Simulation summary

Nb2WTiO8 [Pm] was studied in GGA-PBEsol, where its Nb-site bond length averaged over the 6 nearest neighbours equals 2.038 Å.
Nb2Re2Se7Te [Pm] was studied in PBE+D3(BJ), where its Nb-site bond length averaged over the 6 nearest neighbours equals 2.584 Å.